Relaxed structures from a DFT study of Cu on In's site at the P core of the 90° Shockley partial in InP (F-43m)

They can include metastable forms and reference structures, such as a clean host or a free molecule. Learned potentials proposed many of the starting structures, and made any amorphous part.

The defect in the dipole's cell (CuIn287P288), relaxed in r2SCAN:
576
Lattice="20.4103 -20.5032 0.021 22.9027 20.5032 -0.0398 0 0 16.707" pbc="T T T"
P 11.419 -10.679 0.021
In 8.95 -6.381 0.012
In 30.715 -6.413 0.002
P 30.805 -3.854 -0.007
P 37.68 -3.925 0.004
P 8.852 -3.822 0.006
In 18.931 -2.986 -0.002
P 19.34 -0.448 0.005
In 1.102 0.426 -0.001
In 8.185 0.412 -0.001
P 36.878 2.936 -0.002
P 22.066 2.988 -0.009
In 17.38 3.91 -0.008
In 24.488 3.861 -0.013
P 31.887 6.339 0.035
P 24.597 6.417 -0.005
P 17.439 6.451 0.001
In 34.307 7.236 -0.008
In 19.833 7.286 -0.005
In 27.02 7.258 0
P 19.839 9.834 0.005
P 27.052 9.821 -0.005
In 15.032 10.674 0.014
In 22.233 10.694 -0.008
In 29.473 10.671 0.007
P 29.44 13.237 -0.016
P 22.179 13.251 -0.013
In 17.38 14.035 -0.001
In 24.582 14.1 -0.021
In 19.622 17.492 -0.03
P 3.531 -0.447 0.053
In 31.873 3.751 0.1
P 14.983 13.222 0.054
In 33.24 -3.108 0.205
In 14.552 0.601 0.193
P 33.943 -0.626 0.894
In 12.039 0.632 1.409
P 36.011 -0.632 1.747
P 12.743 -3.71 1.937
In 12.671 -6.299 2.034
P 30.053 -0.499 2.005
In 25.391 0.44 1.986
In 40.848 0.444 2.043
P 11.432 3.065 1.99
In 6.764 3.891 2.014
In 13.795 3.97 2.032
In 9.069 7.294 2.023
P 22.848 20.056 2.049
P 17.625 -17.509 2.091
In 20.033 -16.649 2.094
P 19.914 -14.095 2.092
P 27.091 -14.068 2.069
In 15.028 -13.272 2.099
In 22.318 -13.238 2.088
P 15.038 -10.689 2.093
P 22.289 -10.682 2.085
P 29.452 -10.673 2.073
In 31.862 -9.882 2.079
In 10.216 -9.779 2.114
In 17.465 -9.827 2.093
In 24.689 -9.818 2.084
P 31.846 -7.35 2.081
P 17.521 -7.258 2.097
P 24.727 -7.264 2.082
P 10.233 -7.188 2.098
In 19.95 -6.405 2.089
In 27.13 -6.417 2.076
P 27.24 -3.861 2.067
P 5.215 -3.827 2.103
P 20.107 -3.844 2.092
In 36.508 -3.147 2.114
In 22.538 -2.971 2.07
In 29.644 -3.043 2.073
In 7.639 -2.949 2.129
In 15.277 -2.939 2.062
P 15.857 -0.441 2.142
P 22.943 -0.428 2.057
In 4.766 0.431 2.114
In 18.247 0.43 2.122
P 4.402 2.977 2.069
P 18.495 2.985 2.085
P 25.708 2.989 2.061
In 35.541 3.711 2.084
In 28.167 3.815 2.069
In 20.895 3.853 2.084
P 35.509 6.312 2.071
P 21 6.41 2.087
P 28.243 6.385 2.081
P 13.84 6.498 2.072
In 30.681 7.221 2.129
In 16.246 7.29 2.085
In 23.403 7.277 2.085
P 16.235 9.834 2.1
P 23.432 9.837 2.084
P 30.708 9.808 2.095
In 18.632 10.67 2.093
In 25.844 10.691 2.082
P 18.58 13.219 2.095
P 25.807 13.254 2.073
In 20.964 14.088 2.078
In 28.224 14.112 2.074
P 20.829 16.644 2.063
In 23.216 17.507 2.052
In 34.229 -6.523 2.213
P 7.235 -0.4 2.212
P 33.035 2.874 2.249
P 34.153 -3.99 2.39
In 32.367 0.394 2.641
P 12.176 -0.39 3.85
In 28.835 0.423 4.036
In 37.075 0.417 3.993
In 11.609 -2.899 4.091
P 26.446 -0.439 4.127
P 39.564 -0.44 4.059
P 14.904 2.989 4.116
P 7.916 3.123 4.144
In 39.285 3.832 4.133
In 10.307 3.967 4.088
P 10.262 6.497 4.118
P 24.431 16.646 4.148
In 19.627 17.522 4.143
P 21.234 -17.52 4.18
In 23.629 -16.654 4.178
P 16.276 -14.109 4.181
P 23.509 -14.104 4.177
In 18.695 -13.25 4.178
In 25.901 -13.246 4.168
P 11.422 -10.688 4.196
P 18.678 -10.689 4.176
P 25.857 -10.698 4.171
In 28.254 -9.863 4.165
In 13.834 -9.775 4.172
In 21.092 -9.831 4.174
P 21.143 -7.273 4.172
P 28.251 -7.326 4.169
P 13.863 -7.186 4.151
In 30.667 -6.588 4.178
In 16.316 -6.371 4.182
In 23.55 -6.403 4.167
In 9.026 -6.273 4.191
P 30.642 -4.067 4.158
P 37.693 -3.903 4.224
P 16.435 -3.805 4.189
P 23.692 -3.847 4.161
P 9.053 -3.661 4.189
In 3.934 -3.002 4.184
In 18.907 -2.969 4.175
In 26.101 -2.987 4.151
P 3.554 -0.454 4.17
P 19.351 -0.434 4.235
In 1.14 0.432 4.153
In 14.639 0.428 4.196
In 21.789 0.435 4.174
P 29.357 2.945 4.183
P 22.083 2.986 4.165
P 36.849 2.964 4.155
In 17.306 3.844 4.162
In 24.505 3.852 4.153
P 31.881 6.34 4.244
P 17.397 6.402 4.176
P 24.614 6.416 4.164
In 34.311 7.225 4.167
In 12.661 7.309 4.164
In 19.799 7.254 4.173
In 27.036 7.272 4.166
P 12.641 9.841 4.169
P 19.821 9.809 4.178
P 27.077 9.843 4.165
In 15.051 10.629 4.208
In 22.218 10.678 4.172
In 29.501 10.713 4.175
P 22.169 13.236 4.167
P 29.504 13.299 4.158
In 17.389 14.047 4.193
In 24.571 14.089 4.159
In 8.271 0.616 4.322
In 31.855 3.757 4.335
P 15.021 13.163 4.261
In 32.931 -3.13 4.493
P 32.255 -0.638 5.127
In 10.964 0.629 5.814
P 30.175 -0.632 5.948
P 36.12 -0.512 6.141
In 40.815 0.428 6.149
In 29.589 -3.128 6.233
In 25.364 0.456 6.247
P 4.397 2.987 6.248
P 11.424 3.091 6.193
In 20.887 3.841 6.247
In 28.133 3.85 6.245
In 13.844 3.883 6.233
P 13.832 6.431 6.241
In 9.07 7.291 6.221
P 25.803 13.242 6.245
In 28.219 14.095 6.242
P 20.815 16.654 6.244
In 23.206 17.517 6.235
P 22.853 20.07 6.191
P 17.602 -17.521 6.264
In 20.018 -16.663 6.266
P 19.903 -14.106 6.269
P 27.09 -14.063 6.268
In 15.069 -13.23 6.27
In 22.309 -13.249 6.267
P 15.054 -10.661 6.257
P 22.279 -10.692 6.265
P 29.452 -10.672 6.257
In 31.857 -9.864 6.286
In 10.218 -9.783 6.284
In 17.48 -9.819 6.264
In 24.678 -9.827 6.256
P 17.533 -7.258 6.256
P 24.709 -7.275 6.259
P 31.843 -7.33 6.295
P 10.232 -7.192 6.28
In 19.958 -6.406 6.26
In 27.113 -6.446 6.261
In 12.671 -6.311 6.261
P 27.191 -3.894 6.254
P 5.208 -3.847 6.263
P 20.11 -3.85 6.253
P 12.739 -3.717 6.26
In 36.488 -3.063 6.304
In 7.629 -2.966 6.262
In 22.537 -2.978 6.254
In 15.251 -2.914 6.296
P 7.072 -0.446 6.31
P 22.951 -0.439 6.259
In 4.665 0.437 6.267
In 18.101 0.437 6.299
P 18.475 2.982 6.252
P 25.69 3.002 6.253
In 35.635 3.828 6.287
In 6.764 3.898 6.269
P 20.996 6.401 6.257
P 28.233 6.411 6.263
P 35.556 6.393 6.258
In 30.668 7.248 6.312
In 16.231 7.264 6.272
In 23.402 7.266 6.251
P 16.234 9.809 6.301
P 23.432 9.827 6.256
P 30.703 9.826 6.272
In 18.63 10.655 6.269
In 25.844 10.679 6.253
P 18.587 13.204 6.273
In 20.965 14.095 6.253
In 34.236 -6.52 6.37
P 15.623 -0.37 6.4
P 33.218 2.924 6.436
P 34.168 -3.983 6.516
In 33.838 0.442 6.842
P 10.542 -0.465 8.088
In 29.146 0.432 8.199
In 37.351 0.385 8.18
In 25.895 -13.197 8.344
P 25.876 -10.651 8.345
In 28.279 -9.81 8.343
P 28.303 -7.261 8.35
P 13.895 -7.233 8.327
In 16.336 -6.398 8.348
P 16.485 -3.841 8.341
P 23.701 -3.837 8.346
In 18.934 -2.985 8.347
In 26.114 -2.959 8.342
In 11.282 -2.946 8.265
P 39.744 -0.458 8.28
P 19.35 -0.448 8.335
P 26.649 -0.431 8.26
In 1.129 0.426 8.34
In 21.763 0.44 8.325
P 7.935 2.999 8.337
P 22.068 2.989 8.34
P 29.393 2.975 8.311
P 15.004 3.11 8.342
In 39.285 3.843 8.328
In 10.288 3.929 8.311
In 24.489 3.862 8.339
P 24.597 6.418 8.347
P 10.255 6.465 8.308
In 12.66 7.27 8.332
In 19.834 7.287 8.349
P 12.647 9.805 8.339
P 27.052 9.823 8.348
In 22.236 10.695 8.345
P 29.44 13.239 8.34
P 22.183 13.252 8.341
In 24.586 14.102 8.335
P 24.456 16.661 8.316
In 19.599 17.485 8.344
P 21.226 -17.524 8.353
In 23.618 -16.656 8.358
P 16.279 -14.098 8.362
P 23.514 -14.099 8.353
In 18.698 -13.242 8.361
P 11.418 -10.679 8.378
P 18.677 -10.679 8.358
In 13.843 -9.808 8.352
In 21.092 -9.823 8.355
P 21.141 -7.262 8.355
In 8.952 -6.388 8.373
In 23.553 -6.397 8.351
In 30.705 -6.421 8.376
P 30.773 -3.861 8.355
P 37.644 -3.925 8.406
P 8.857 -3.827 8.375
In 3.965 -2.986 8.361
P 3.574 -0.438 8.39
In 8.173 0.437 8.427
P 36.875 2.923 8.357
In 17.382 3.911 8.35
P 31.887 6.338 8.398
P 17.439 6.452 8.358
In 34.306 7.237 8.351
In 27.02 7.26 8.354
P 19.84 9.835 8.358
In 15.038 10.653 8.393
In 29.473 10.672 8.362
In 17.379 14.035 8.356
In 31.879 3.748 8.486
P 14.993 13.196 8.455
In 14.548 0.598 8.551
In 33.187 -3.141 8.732
P 33.931 -0.638 9.265
In 12.065 0.605 9.83
P 36.004 -0.66 10.101
P 12.759 -3.728 10.288
In 25.394 0.44 10.345
P 17.628 -17.511 10.443
In 20.036 -16.651 10.445
P 19.916 -14.096 10.445
P 27.084 -14.048 10.42
In 22.321 -13.239 10.442
P 15.037 -10.693 10.447
P 22.29 -10.683 10.44
P 29.452 -10.663 10.428
In 31.862 -9.872 10.441
In 17.464 -9.827 10.447
In 24.69 -9.817 10.44
P 24.726 -7.265 10.437
P 31.853 -7.345 10.44
In 19.947 -6.404 10.444
In 27.126 -6.414 10.436
In 12.675 -6.311 10.386
P 27.234 -3.862 10.427
P 20.101 -3.842 10.448
In 22.531 -2.969 10.432
In 15.288 -2.93 10.412
P 30.063 -0.505 10.357
P 22.944 -0.427 10.408
In 40.852 0.442 10.389
P 4.39 2.979 10.424
P 11.429 3.044 10.377
P 18.507 2.986 10.436
P 25.707 2.99 10.415
In 35.526 3.699 10.443
In 28.166 3.815 10.427
In 6.744 3.914 10.399
In 20.902 3.856 10.436
In 13.791 3.956 10.406
P 35.507 6.304 10.425
P 21.004 6.412 10.439
P 28.242 6.386 10.435
P 13.842 6.485 10.437
In 9.063 7.305 10.39
In 16.247 7.28 10.448
In 23.406 7.279 10.438
P 23.435 9.839 10.437
P 30.706 9.811 10.45
In 18.634 10.67 10.448
In 25.846 10.693 10.436
P 25.81 13.256 10.427
In 20.965 14.085 10.433
In 28.226 14.116 10.432
P 20.834 16.641 10.415
In 23.219 17.51 10.403
P 22.857 20.059 10.385
In 15.026 -13.276 10.453
In 10.216 -9.778 10.471
P 17.518 -7.258 10.451
P 10.234 -7.188 10.459
P 5.221 -3.824 10.461
In 36.395 -3.194 10.526
In 29.638 -3.046 10.461
In 7.642 -2.928 10.498
P 15.904 -0.44 10.469
In 4.775 0.434 10.485
In 18.28 0.43 10.458
In 30.679 7.225 10.486
P 16.242 9.821 10.471
P 18.582 13.218 10.45
In 34.217 -6.453 10.584
P 7.225 -0.387 10.614
P 33.038 2.819 10.615
P 34.015 -3.953 10.961
In 32.387 0.304 11.094
P 12.326 -0.426 12.205
In 37.07 0.409 12.338
In 11.641 -2.891 12.442
P 39.568 -0.437 12.406
In 28.851 0.41 12.392
P 21.23 -17.517 12.534
In 23.625 -16.65 12.536
P 16.277 -14.11 12.534
P 23.515 -14.096 12.531
In 18.696 -13.25 12.532
In 25.908 -13.226 12.526
P 11.422 -10.692 12.55
P 18.679 -10.688 12.53
P 25.877 -10.674 12.525
In 13.834 -9.778 12.527
In 21.093 -9.83 12.528
In 28.275 -9.821 12.519
P 21.143 -7.271 12.527
P 28.296 -7.278 12.519
P 13.863 -7.19 12.507
In 30.706 -6.457 12.513
In 16.314 -6.369 12.536
In 23.551 -6.402 12.523
In 9.029 -6.25 12.548
P 30.847 -3.937 12.468
P 16.434 -3.803 12.544
P 23.693 -3.846 12.52
In 3.932 -2.997 12.538
In 18.905 -2.965 12.531
In 26.106 -2.991 12.516
P 3.532 -0.452 12.521
P 26.452 -0.442 12.484
In 1.128 0.434 12.502
In 14.72 0.406 12.547
In 21.794 0.436 12.529
P 29.355 2.939 12.536
P 14.926 2.977 12.473
P 22.087 2.987 12.518
P 36.85 2.959 12.504
P 7.877 3.109 12.495
In 17.315 3.841 12.516
In 39.284 3.83 12.484
In 24.507 3.854 12.508
In 10.264 3.954 12.471
P 17.407 6.397 12.534
P 24.616 6.417 12.518
P 10.259 6.492 12.472
In 34.308 7.22 12.519
In 12.655 7.308 12.522
In 19.804 7.254 12.526
In 27.037 7.274 12.52
P 12.642 9.841 12.524
P 19.826 9.808 12.532
P 27.079 9.845 12.519
In 22.22 10.677 12.526
In 29.502 10.72 12.529
P 22.171 13.234 12.52
P 29.509 13.305 12.513
In 17.382 14.045 12.546
In 24.571 14.089 12.513
P 24.432 16.645 12.497
In 19.622 17.525 12.486
P 37.697 -3.909 12.576
P 9.065 -3.639 12.552
P 19.358 -0.432 12.588
P 31.88 6.333 12.594
In 15.046 10.646 12.564
P 15.012 13.176 12.616
In 8.356 0.592 12.731
In 31.855 3.746 12.676
Cu 32.907 -3.094 12.851
P 32.272 -0.878 13.509
In 10.845 0.596 13.987
P 30.195 -0.635 14.306
In 29.656 -3.141 14.539
P 36.143 -0.506 14.5
In 40.811 0.429 14.5
P 11.436 3.04 14.525
P 22.848 20.071 14.544
P 17.601 -17.519 14.618
In 20.016 -16.662 14.621
P 19.905 -14.103 14.623
P 27.089 -14.054 14.625
In 15.064 -13.236 14.623
In 22.313 -13.248 14.62
P 15.051 -10.664 14.612
P 22.284 -10.69 14.619
P 29.46 -10.655 14.607
In 10.217 -9.78 14.635
In 17.478 -9.819 14.617
In 24.684 -9.826 14.611
In 31.861 -9.824 14.626
P 17.53 -7.257 14.61
P 24.718 -7.275 14.612
P 31.857 -7.29 14.623
P 10.232 -7.19 14.631
In 19.956 -6.404 14.614
In 27.122 -6.444 14.609
In 12.671 -6.308 14.617
P 5.199 -3.853 14.614
P 27.24 -3.9 14.596
P 34.093 -3.854 14.649
P 20.108 -3.847 14.61
P 12.741 -3.72 14.623
In 36.454 -3.072 14.635
In 22.536 -2.977 14.61
In 7.607 -2.93 14.612
P 22.946 -0.437 14.62
In 4.618 0.428 14.638
In 25.362 0.454 14.599
P 4.383 2.986 14.608
P 18.483 2.98 14.608
P 25.688 3.001 14.608
In 20.892 3.842 14.602
In 28.133 3.845 14.597
In 35.622 3.81 14.632
In 6.752 3.901 14.604
In 13.825 3.871 14.572
P 13.836 6.423 14.589
P 20.999 6.401 14.612
P 28.233 6.408 14.617
P 35.552 6.38 14.608
In 9.069 7.306 14.567
In 16.23 7.263 14.622
In 23.404 7.265 14.605
P 16.236 9.809 14.647
P 23.432 9.826 14.611
P 30.702 9.827 14.624
In 18.631 10.655 14.621
In 25.843 10.677 14.607
P 18.588 13.202 14.625
P 25.8 13.238 14.598
In 20.963 14.095 14.604
In 28.214 14.094 14.594
P 20.825 16.654 14.581
In 23.211 17.519 14.581
In 34.229 -6.39 14.687
In 15.248 -2.916 14.653
P 6.983 -0.441 14.652
In 18.12 0.436 14.662
In 30.667 7.248 14.658
P 15.655 -0.378 14.771
P 33.207 2.887 14.769
In 33.817 0.384 15.126
P 10.566 -0.442 16.357
In 29.146 0.416 16.531
In 37.358 0.403 16.529
In 11.269 -2.91 16.61
P 39.75 -0.453 16.638
P 26.647 -0.433 16.613
In 10.291 3.922 16.609
P 10.257 6.462 16.646
P 21.222 -17.522 16.711
In 23.615 -16.655 16.712
P 16.281 -14.093 16.716
P 23.515 -14.097 16.71
In 18.7 -13.238 16.713
In 25.899 -13.2 16.701
P 18.679 -10.676 16.71
P 25.88 -10.653 16.702
In 13.842 -9.805 16.707
In 21.094 -9.821 16.706
In 28.283 -9.807 16.695
P 21.145 -7.26 16.706
P 28.312 -7.259 16.702
P 13.892 -7.229 16.685
In 16.335 -6.398 16.704
In 23.557 -6.396 16.701
P 16.482 -3.842 16.701
P 23.717 -3.836 16.693
In 3.956 -2.989 16.708
In 26.136 -2.966 16.674
In 21.755 0.44 16.688
P 7.941 2.984 16.662
P 29.391 2.964 16.664
P 15.003 3.11 16.684
In 39.288 3.85 16.68
In 12.658 7.278 16.668
P 12.645 9.816 16.678
P 24.448 16.658 16.67
